DFT results

LiSi2P3 (space group Imm2) by PBEsol+D3(BJ) → formation enthalpy -0.28 eV atom⁻¹
Mg2Sb2O7 (space group C2/m) by r2SCAN-L → formation enthalpy -1.93 eV atom⁻¹
RaTe3 (space group P-421m) by mBEEF → formation enthalpy -0.99 eV atom⁻¹
ZrCrN (space group P4/nmm) by OFR2 → formation enthalpy -1.21 eV atom⁻¹
InAl3Sb2P2 (space group P3m1) by AM05 → formation enthalpy -0.19 eV atom⁻¹
WMoRuNi (space group Pmm2) by DFT-LDA → formation enthalpy 0.03 eV atom⁻¹
BaRhAl2 (space group R-3m) by AM05 → formation enthalpy -0.48 eV atom⁻¹
rhombohedral Pb3GeSe4 (space group R-3m, No. 166) by r²SCAN → formation enthalpy -0.53 eV atom⁻¹